DFT results

polar orthorhombic ZrO₂ (space group Pca2_1) with 3.12% of the cations replaced by Sr and 6.25% by Nb, stress-free, one quasi-random Zr29Nb2SrO64 cell by r²SCAN+rVV10 -> effective coordination number of Nb 6.5, mean bond length of Nb 2.048 Å, effective coordination number of Zr 6.7, mean bond length of Zr 2.145 Å, effective coordination number of Sr 6.9, mean bond length of Sr 2.388 Å